Computed values

We ran r²SCAN on HSE06 geometries on a defect pair of nitrogen on the oxygen site and a missing aluminum atom in theta-Al$_{2}$O$_{3}$ [C2/m] (charge 0, spin 1, on the Al site with 4 O at a mean 1.77 Å and the O site with 3 Al at a mean 1.83 Å, about Cs symmetry, nucleus: Al with 6 O at 1.84 to 2.02 Å, 2.64 Å from the atom with the most spin, mean of 2 alike) (remark: the isotropic part lacks core polarization) and found that its isotropic hyperfine parameter a for ²⁷Al is 23.8 MHz and its ²⁷Al dipolar hyperfine coupling b (A$_{∥}$ = a$_{iso}$ + 2b) is 2.29 MHz.